According to DFT (r2SCAN), AgTa$_2$O$_6$ in C2/m has an effective hole mass along a direction tilted 6° from the c axis of 0.49 mₑ, a hole effective mass at 6° from the normal to the bc plane of 2.5 mₑ and a hole effective mass along the b axis of 24 mₑ.